Task: estimate the DFT (PBEsol) result for wurtzite ZnO with Ce on 2.08% of the cation sites and compensating vacancies on 2.08% of the cation sites (stress-free, one quasi-random Zn46CeO48 cell, single domain) (remark: not checked against measurements).
Answer: elastic constant C11 183 GPa, elastic constant C12 110 GPa, elastic constant C13 99 GPa, elastic constant C33 207 GPa and elastic constant C44 33 GPa

Q: What does DFT-LDA give for polar o-Hf0.5Zr0.5O2 co-doped with cation-site La (6.25%) and anion-site Cl (3.12%) (stress-free, one quasi-random Hf15Zr15La2O62Cl2 cell, single domain, axis 1 the long one and 3 along the polarization as counted from fluorite) (remark: not checked against measurements)?
A: The elastic constant C11 is 375 GPa, the elastic constant C22 is 356 GPa, the elastic constant C33 is 341 GPa, the elastic constant C23 is 124 GPa, the elastic constant C13 is 115 GPa and the elastic constant C12 is 159 GPa.